First-principles data

[HSE] KNaCu2C4 (P4/mmm): lowest photon energy hν with α ≥ 10 μm⁻¹ = 3.132 eV, optical reflectivity at a wavelength of 589 nm = 12.40 %, refractive index at 589 nm = 2.087, extinction coefficient at 589 nm = 0.000, refractive index at 193 nm = 1.218, extinction coefficient at 193 nm = 0.654